When two α-In₂Se₃-type In₂S₃ layers, the upper one fourfold side up and the lower one fourfold side down, sliding from AbBcA BaCcB to AbBcA CbAaC stacking (anion sites in capitals, lowest plane first, at a biaxial strain of -4%) is calculated with rev-vdW-DF2 (remark: the same calculation in r2SCAN+rVV10 missed its lab check; a layer's own planes slip at some shifts, so it may keep its form only by symmetry), the domain wall width w_shear (FK model) is 3.73 nm.